Simulation summary

RhF6 on O-precovered Rh(111) (9.9 O/nm²), lateral cell area: 1.01 nm²; r2SCAN+rVV10//rev-vdW-DF2 (remark: the same calculation in rev-vdW-DF2 missed its lab check on clean surfaces; the energy of spin polarization is rev-vdW-DF2's; the layer rearranges into a higher form than its reference, and a lower one may exist; the search may have missed a lower arrangement of the layer; the slab's lower magnetic state isn't used); chemisorption or physisorption energy (negative if bound) -3.03 eV; adsorption energy difference from the bare surface (positive if weaker) 1.69 eV
Ru(PF3)5 on PF3-precovered Ru(0001) (1.9 PF3/nm²), lateral cell area: 1.59 nm²; r2SCAN+rVV10//rev-vdW-DF2 (remark: the same calculation in rev-vdW-DF2 missed its lab check on clean surfaces); chemisorption or physisorption energy (negative if bound) -0.93 eV; adsorption energy difference from the bare surface (positive if weaker) -0.15 eV
HBr/Ge(111)-(2×2) adatom/rest-atom reconstruction (bare), non-dissociative adsorption, θ = 0.60 nm⁻²; RPBE-D3//r2SCAN+rVV10 (remark: the same calculation in r2SCAN+rVV10 missed its lab check; at best metastable, as a reacted form is lower in r2SCAN+rVV10); E_slab+ads − E_slab − E_ads,free -0.33 eV
RhF5 on Si-terminated MnP-type RhSi(011) (cell axes b < a < c) pre-covered with 7.6 F/nm², lateral cell area: 1.58 nm²; RPBE//rev-vdW-DF2 (remark: the same calculation in rev-vdW-DF2 missed its lab check on clean surfaces; the surface itself rearranges; the layer rearranges into a higher form than its reference, and a lower one may exist; an adsorbed state may be short-lived; the search may have missed a lower arrangement of the layer); chemisorption or physisorption energy (negative if bound) -2.61 eV; adsorption energy difference from the bare surface (positive if weaker) 2.86 eV
NH3 on F-precovered Ir(211) (14.6 F/nm²), lateral cell area: 1.09 nm²; r2SCAN+rVV10//rev-vdW-DF2 (remark: the same calculation in rev-vdW-DF2 missed its lab check on clean surfaces; the layer has a lower arrangement that the search missed); chemisorption or physisorption energy (negative if bound) -2.69 eV
ScCp2Cl adsorbed on Al/Sc-terminated Al3Sc(111) precovered with 15.3 Al per nm², lateral cell area: 2.03 nm²; rev-vdW-DF2 (remark: this method missed its lab check on clean surfaces; the surface itself rearranges; the layer rearranges into a higher form than its reference, and a lower one may exist); chemisorption or physisorption energy (negative if bound) -1.69 eV
CO adsorbed on Ru/Si-terminated CsCl-type RuSi(110) precovered with 14.4 Si per nm², 0.97 nm² cell; RPBE//rev-vdW-DF2 (remark: the same calculation in rev-vdW-DF2 missed its lab check on clean surfaces; an adsorbed state may be short-lived); chemisorption or physisorption energy (negative if bound) -0.06 eV; adsorption energy difference from the bare surface (positive if weaker) 1.34 eV
CO adsorbed on bare tetragonal SrTiO3(001), TiO2-ended, coverage 0.83 per nm², intact; HSE06-D3//r2SCAN+rVV10 (remark: the gap nearly closes, so it's sensitive to the cell and method; the real surface's reconstruction is left out; a bond of the surface opens); E_slab+ads − E_slab − E_ads,free -0.80 eV
N2O on GaN(0001) where each top Ga atom carries either OH (three in four) or H2O (one in four), non-dissociative adsorption, θ = 0.95 nm⁻²; ωB97M-V//r2SCAN+rVV10 (remark: not checked against measurements; the slab has an unscreened polarization field; the surface is metastable, as it has a lower form); E_slab+ads − E_slab − E_ads,free -0.25 eV
CH3 adsorbed on Al-terminated θ-CuAl2(001) precovered with 2.2 dmap per nm², 1.83 nm² cell, dmap: 1-dimethylamino-2-propoxide; RPBE//rev-vdW-DF2 (remark: the same calculation in rev-vdW-DF2 missed its lab check on clean surfaces; the surface itself rearranges); chemisorption or physisorption energy (negative if bound) -1.52 eV
TaCl5 on the fluorinated β-Ga2O3(010) surface carrying 2.9 terminal and 8.7 bridging F atoms per nm², non-dissociative adsorption, θ = 0.73 nm⁻²; rev-vdW-DF2//r2SCAN+rVV10 (remark: not checked against measurements; the surface is metastable, as it has a lower form); E_slab+ads − E_slab − E_ads,free -1.69 eV
Hf(NEtMe)4 adsorbed on chlorinated monoclinic HfO2(-111), with 2.3 terminal Cl and 6.9 bridging Cl per nm², non-dissociative adsorption, θ = 0.76 nm⁻²; HSE06-D3//r2SCAN+rVV10 (remark: not checked against measurements); E_slab+ads − E_slab − E_ads,free -1.10 eV
MoHCp(CO)3 adsorbed on Mo(110) precovered with 9.1 NH per nm², lateral cell area: 1.75 nm²; RPBE//rev-vdW-DF2 (remark: the same calculation in rev-vdW-DF2 missed its lab check on clean surfaces; an adsorbed state may be short-lived; it may split as it lands; the layer has a lower arrangement that the search missed); chemisorption or physisorption energy (negative if bound) -1.10 eV; adsorption energy difference from the bare surface (positive if weaker) 1.79 eV
RuCp2 adsorbed on Al-terminated RuAl(100) precovered with 16.1 H per nm², lateral cell area: 1.61 nm²; optB88-vdW//rev-vdW-DF2 (remark: the same calculation in rev-vdW-DF2 missed its lab check on clean surfaces); chemisorption or physisorption energy (negative if bound) -1.88 eV
CoCp(CO)2 adsorbed on Si-terminated CoSi2(111) precovered with 6.1 I per nm², lateral cell area: 1.49 nm²; optB88-vdW//rev-vdW-DF2 (remark: the same calculation in rev-vdW-DF2 missed its lab check on clean surfaces; the search may have missed a lower arrangement of the layer); chemisorption or physisorption energy (negative if bound) -0.68 eV
SiMe4 adsorbed on bare hexagonal La2O3(0001), non-dissociative adsorption, θ = 0.83 nm⁻²; ωB97M-V//r2SCAN+rVV10 (remark: not checked against measurements); E_slab+ads − E_slab − E_ads,free -0.50 eV
acetylacetone (enol) adsorbed on fluorinated MgO(111), with 13.1 bridging F per nm², non-dissociative adsorption, θ = 1.09 nm⁻²; RPBE-D3//r2SCAN+rVV10 (remark: not checked against measurements); E_slab+ads − E_slab − E_ads,free -0.51 eV
Co(acac)2 adsorbed on Co/Si-terminated CoSi(100) precovered with 14.1 Si per nm², 1.56 nm² cell, acac: acetylacetonate; rev-vdW-DF2 (remark: this method missed its lab check on clean surfaces; the surface itself rearranges; an adsorbed state may be short-lived); chemisorption or physisorption energy (negative if bound) -2.36 eV; adsorption energy difference from the bare surface (positive if weaker) 0.54 eV
CH3C(CH2)CH3 on Si-terminated tetragonal WSi2(112) with 7.2 preadsorbed N atoms per nm², lateral cell area: 1.24 nm²; rev-vdW-DF2 (remark: this method missed its lab check on clean surfaces; the surface itself rearranges); chemisorption or physisorption energy (negative if bound) -1.20 eV; adsorption energy difference from the bare surface (positive if weaker) 0.06 eV
trifluoroacetylacetone (enol) adsorbed on bare monoclinic ZrO2(-111), non-dissociative adsorption, θ = 0.75 nm⁻²; r2SCAN+rVV10 (remark: not checked against measurements; at best metastable, as a reacted form is lower in r2SCAN+rVV10); E_slab+ads − E_slab − E_ads,free -2.30 eV
WF6 adsorbed on AlN(10-10), with one OH on each top Al and one H on each top N, coverage 1.08 per nm², intact; rev-vdW-DF2//r2SCAN+rVV10 (remark: not checked against measurements; partly dissociated, with a bond stretched by over 18%; the surface is metastable, as it has a lower form; at best metastable, as a reacted form is lower in r2SCAN+rVV10; a bond of the surface opens); E_slab+ads − E_slab − E_ads,free -1.01 eV
PtCl2(CO)2 adsorbed on Si-terminated PtSi(011) (axes b < a < c) precovered with 2.5 H per nm², 1.58 nm² cell; optB88-vdW//rev-vdW-DF2 (remark: the same calculation in rev-vdW-DF2 missed its lab check on clean surfaces; a pose with a barely broken bond is lower; an adsorbed state may be short-lived; it may split as it lands); chemisorption or physisorption energy (negative if bound) -1.94 eV
Br-precovered (8.8 atoms/nm²), Si-terminated C54-TiSi2(111) with adsorbed SiH2I2, lateral cell area: 1.36 nm²; r2SCAN+rVV10//rev-vdW-DF2 (remark: the same calculation in rev-vdW-DF2 missed its lab check on clean surfaces; the surface itself rearranges; the layer rearranges into a lower form than its reference; the layer has a lower arrangement that the search missed; the search may have missed a lower arrangement of the layer; may include a further rebuilding of the surface; the layer is metastable); chemisorption or physisorption energy (negative if bound) -0.43 eV
Cl2 adsorbed on bare wurtzite ZnO(10-10), coverage 0.75 per nm², intact; ωB97M-V//r2SCAN+rVV10 (remark: not checked against measurements; at best metastable, as a reacted form is lower in r2SCAN+rVV10); E_slab+ads − E_slab − E_ads,free -0.53 eV